Mg4HgCd2ZnSb16 (010) in I222; r2SCAN+rVV10; ionization energy: 4.79 eV
PrNi2AlSi2 in Cmmm; r²SCAN; K_0: 139 GPa